Calculated properties

- Ca3Ag8Bi (R3m): r2SCAN meta-GGA interband contribution to ε_2 at 3 eV 7.1, interband contribution to ε_2 at 5 eV 4.0
- monoclinic Sr₃AlSi₃ (C2/m, #12): r2SCAN meta-GGA interband contribution to ε_2 at 3 eV 15, interband contribution to ε_2 at 5 eV 6.2
- tetragonal NaTeI₄ (I4̄m2, #119): r2SCAN+rVV10 interband contribution to ε_2 at 0.5 eV 5.7, interband contribution to ε_2 at 0.75 eV 1.8, interband contribution to ε_2 at 1 eV 4.0, interband contribution to ε_2 at 1.25 eV 5.0, interband contribution to ε_2 at 1.5 eV 4.3, interband contribution to ε_2 at 2 eV 2.5
- tetragonal La₂AlSb₄ (P4̄m2, #115): r2SCAN+rVV10 interband contribution to ε_2 at 3 eV 18, interband contribution to ε_2 at 5 eV 9.0